Simulation summary

PET-OMat-S (machine-learned potential) run on CaSiGe [No. 160] finished: energy of mixing from CaSi2 and CaGe2 in the R-3m structure = 13.88 meV/atom